First-principles data

crystal; system; method; remark; highest H vibrational frequency in the harmonic approximation [cm-1]; Bader charge on H [e]
an O vacancy holding one H in amorphous InGaZnO4 of low density (5.53 g/cm³); charge -1, with H bonded to Ga at 1.62 Å, Zn at 1.84 Å, and 2.70 Å from the nearest O; r²SCAN; "a learned potential made the glass; this method's wavenumbers just missed their lab check"; 1690; -0.47